formula & system & functional & remark & isotropic ⁷⁵As hyperfine coupling a [MHz] & axial ⁷⁵As hyperfine coupling b (A∥ = a + 2b) [MHz] \\
\hline
ZB AsGa & complex formed by a vacancy on the arsenic sublattice and a tin-on-gallium substitution, charge +1, spin 1/2, about Cs symmetry, nucleus: As with 4 Ga at 2.44 to 2.48 Å, 2.48 Å from the atom with the most spin, mean of 2 alike & PBEsol on HSE06 geometries & this charge is never the stable one; the isotropic part lacks core polarization; in a test radical the isotropic part was over 25% off the all-electron value & 112 & 15.5 \\